intermetallic Zr4Co7Sn4 (R3m) was studied in DFT-r2SCAN (remark: another defect is cheaper), where its minimum site-exchange energy of two unlike atoms equals 2.57 eV.
Within DFT-r2SCAN, a (101)-oriented surface of lutetium nickel germanide (LuNiGe) (Pnma) (ISPIN = 1) is found to have a γ_surf of 1.36 J/m^2.
CaCdAlSiAs (P3m1) was studied in DFT-r2SCAN, where its net magnetization equals 0.00 Bohr magnetons per atom.
strontium yttrium silicide (SrY3Si4) (P-1) was studied in r²SCAN+rVV10 (remark: the magnetic order is undecided), where its maximum local moment m_max equals 0.06 Bohr magnetons, its magnetisation μ0M equals 0.03 T and its magnitude of the spin polarization at the Fermi level equals 2 %.
InCa4TlLi2O8 (P2) was studied in r²SCAN+rVV10, where its ρ equals 5.18 g/cm³, its energy relative to competing phases equals 19 meV atom⁻¹ and its cohesion energy equals 4.94 eV atom⁻¹.
barium copper tungsten oxide (Ba2CuWO6) (I4/mmm) was studied in r²SCAN+U, where its net magnetization equals 0.00 Bohr magnetons per atom.
platinum titanium nitride (Pt2Ti9N8) (R-3m) was studied in r²SCAN, harmonic, where its lowest optical phonon frequency ω_opt(Γ) in r2SCAN (< 0 if imaginary) equals 42 cm^-1, its highest optical phonon frequency at the Gamma point calculated with r2SCAN without LO/TO splitting equals 601 cm^-1, its lowest r2SCAN vibrational frequency among modes that double the unit cell (negative for an imaginary mode) equals 25 cm^-1, its phonon ω_min (r2SCAN, negative if imaginary, else 0) equals 0 cm^-1, its ω_max (r2SCAN) equals 608 cm^-1 and its centre of gravity of the r²SCAN vibrational density of states equals 360 cm^-1.
Ga2MgGeP4 (Pc) was studied in DFT-HSE06, where its calculated energy band gap equals 1.71 eV.
Within DFT-r2SCAN, a (111)-oriented surface of barium titanium oxide (Ba3TiO5) (P4/ncc) (remark: perhaps lowered by a distortion) is found to have a γ_surf of 0.77 J/m^2.
Within r²SCAN+rVV10, strontium bismuth telluride (Sr9Bi2Te6) (P-31m) is found to have a cell volume per atom of 40.4 Å3/atom.
Within r²SCAN+rVV10, BTON (Cmcm) is found to have a ρ of 8.20 g/cm³, an energy relative to competing phases of 111 meV atom⁻¹ and a cohesion energy of 6.84 eV atom⁻¹.
barium cadmium telluride (BaCd2Te3) (Pmn2_1) (carriers: holes) was studied in HSE06 with spin-orbit coupling where it matters, averaged at 300 K, over all directions, where its avg. mh* at the HSE06 level equals 0.62 m_0.
Pa4N6Te (I4/mmm) was studied in DFT-r2SCAN, where its calculated energy band gap equals 1.27 eV.
lithium neodymium selenide (LiNdSe2) (R-3m) was studied in a fit to the RPA's screening (on r²SCAN's bands), where its inverse screening length μ equals 1.19 Å⁻¹.
pyrite-type silicon dioxide was studied in PBE0, of the electrons alone, at long wavelengths, where its index of refraction (n) equals 1.913 and its n_max − n_min equals 0.000. In experiments on SiO2 (phase not stated), the size of the birefringence is 0.009. In experiments on SiO2 (quartz, P3121), the refractive index is 1.553 (at 589.3 nm, 293 K).
WSi2N4 (P63/mmc) was studied in r²SCAN+rVV10, where its net magnetization equals 0.00 Bohr magnetons per atom.
Within DFT-r2SCAN, Zr9GeTe15 (P3m1) is found to have a ρ of 6.06 g/cm³, an energy relative to competing phases of 76 meV atom⁻¹, a cohesion energy of 4.55 eV atom⁻¹ and a DOS(EF) of 0.28 per eV per atom.
Cs4HfSeS3 (P-43n) was studied in r²SCAN+rVV10, where its net magnetization equals 0.00 Bohr magnetons per atom.
A (001)-oriented surface of magnesium nickel vanadium oxide (Mg13Ni4VO18) (C2/m) was studied in r²SCAN+U, where its H2O adsorption energy at a metal or metalloid cation site equals -0.67 eV, its CO adsorption energy at a metal or metalloid cation site equals -1.26 eV and its ΔΔE_ads(CO − H2O) at a metal/metalloid ion site equals -0.60 eV.
Hf2BBi2 (P-3m1) was studied in revTPSS, where its calculated energy band gap equals 0.00 eV.
Within DFT-HSE06, hafnium tin oxide (HfSn2O4) (P2_1/c) is found to have a calculated min. direct gap of 1.39 eV.
Within DFT-HSE06, half-Heusler PbPtHf is found to have a calculated min. direct gap of 1.47 eV and a calculated Eg^SOC of 0.92 eV.
A (100)-oriented surface of intermetallic Fe7Ga (I4/mmm) was studied in DFT-r2SCAN, where its γ_surf equals 2.33 J/m^2.
intermetallic RhPdGa (Pnma) was studied in DFT-r2SCAN, where its formation enthalpy equals -0.55 eV atom⁻¹.
A (001)-oriented surface of manganese scandium chromium oxide (Mn3Sc4Cr2O12) (I4_1/amd) was studied in PET-MAD, on structures that it relaxed and DFT didn't (remark: on (001), next to Mn), where its activation energy for dissociative chemisorption of H2(g) (ML potential energies and geometries) equals 1.06 eV, its energy barrier for H2(ads) dissociation from a machine learning force field (MLFF), with structures optimised by the same model equals 1.66 eV, its energy of the H2 dissociation transition state, optimised and evaluated with a machine-learned interatomic potential equals 1.06 eV and its co-adsorption energy of neighbouring H2 fragments from a machine-learning interatomic potential at its own optimised geometries equals 0.05 eV.
A (111)-oriented surface of γ-tristrontium tungstate was studied in DFT-r2SCAN, where its γ_surf equals 0.99 J/m^2.
ScMgLaSrLi2N4 (P2_1) was studied in DFT-r2SCAN, where its G equals 56 GPa and its E-modulus equals 138 GPa.
Within r²SCAN+rVV10, CsRbBa3IrTa3O13 (Amm2) is found to have an elongation of the Wulff polyhedron of 1 and a largest {hkl} Wulff area fraction of 73 %.
CaSi2B2O8 (Pnma) was studied in DFT-r2SCAN, where its bulk modulus B equals 111 GPa. In experiments on it, the bulk modulus is 113.6 GPa (danburite, single crystal, isothermal, K' fixed at 4, single-crystal X-ray diffraction).
Within DFT-PBEsol, Cu24Ge7Se (Imm2) is found to have a cell volume per atom of 12.3 Å3/atom.
Within DFT-r2SCAN, intermetallic Co5Ni3Pt7 (Cmmm) is found to have a ρ of 15.52 g/cm³, an energy relative to competing phases of 22 meV atom⁻¹, a cohesion energy of 5.27 eV atom⁻¹ and a DOS(EF) of 0.87 per eV per atom.
A (11-1)-oriented surface of Cs2SH2Se (Pm) was studied in r²SCAN+rVV10, where its γ_surf equals 0.20 J/m^2.